Simulation summary

Formula; Case; Method; Remark; Arrhenius activation energy of molecular desorption (250 °C) [eV]; Log10 of the rate constant of molecular desorption in s⁻¹ (150 °C); Log10 of the rate constant of molecular desorption in s⁻¹ (250 °C); Log10 of the rate constant of molecular desorption in s⁻¹ (350 °C)
a-SiO2 with an OH site density of 4.1 sites/nm²; "bis(ethylcyclopentadienyl)ruthenium adsorbed on a full inhibitor layer of butyltrihydroxysilane (bound by Si(nBu)(OH)3 + H* → SiC4H11O2* + H2O; 2.8 per nm²), 1.45 nm² cell"; transition-state theory on ωB97M-V//r2SCAN+rVV10; "not checked against measurements; one patch of a glass that a learned potential made; the slab has a lower form; with estimated vibrations"; 0.93; 7.1; 9.3; 10.7